Simulation summary

near-interfacial H_i defect in an a-HfO2/a-SiO2 stack, 1.8 Å into the amorphous HfO2 from interface 1, bonded to 1 O at charge +1, bonded to 2 Hf at charge -1
functional: DFT-r2SCAN
remark: one site in one model; a metastable level in HSE06; the H stays a proton, with its electrons on the stack's own atoms; not converged with the cell's size; the same calculation in HSE06 missed its lab check
thermodynamic transition level ε(0/-1) relative to the valence band maximum of amorphous HfO2: 2.12 eV